First-principles data

* HfCrB4 [Cmmm, No. 65]: r²SCAN modulus of rigidity 224 GPa, Young modulus 521 GPa, Poisson's ratio 0.16, ρ_calc 8.53 g/cm^3, bulk modulus B 256 GPa, universal anisotropy factor AU 0.07
* NbV2Al [Fm-3m, No. 225]: r²SCAN modulus of rigidity 84.4 GPa, Young modulus 212 GPa, Poisson's ratio 0.25, ρ_calc 5.94 g/cm^3, bulk modulus B 144 GPa, universal anisotropy factor AU 0.68